{"formula": "LiBaSb", "sg": "P63/mmc", "xc": "HSE06 hybrid DFT", "calculated least direct gap [eV]": 1.45}
{"formula": "Y2In3N5", "sg": "P21", "xc": "HSE06 hybrid DFT", "calculated least direct gap [eV]": 2.39}